Compound; Case; Theory; Remark; In 1s BE shift (initial state only) vs. mean In BE of the defect-free film [eV]
amorphous InGaZnO4 (cooled at 270 K/ps); "In atom (neighbours O at 2.10, 2.14, 2.21, 2.27, 2.33 and 2.45 Å; nearest metal In at 3.15 Å), defect-free, quenched sample 6"; DFT-r2SCAN; "not checked against measurements; a learned potential made the glass"; 0.29